1. O vacancy near the interface of SiO<sub>2</sub> on the polar faces of GaN, a-SiO<sub>2</sub>/GaN(000-1) N-face, interface 2, 2.7 Å into the a-SiO<sub>2</sub>, site bonded to 2 Si: hybrid DFT (HSE06) (remark: one site in one model; shallow levels aren't counted) stable charge state across the GaN band gap 2 e
2. an N dangling bond (backed by three Ga) with Se in place of the N near the interface of Al2O3 on GaN(0001), 1.3 Å into the GaN from interface 2, the N face, (000-1), of GaN against Al2O3: DFT (r2SCAN) (remark: one site in one model; shallow levels aren't counted) stable charge state across the GaN band gap 0.00 e
3. interstitial H at the interfaces of Si<sub>3</sub>N<sub>4</sub> on both polar surfaces of GaN, defect bound to 1 N at q = +1 and to 1 Si at q = -1, located in amorphous Si<sub>3</sub>N<sub>4</sub> 1.8 Å from interface 2 with N-polar (000-1) GaN: DFT (r2SCAN) (remark: one site in one model; shallow levels aren't counted) stable charge state across the GaN band gap 1 e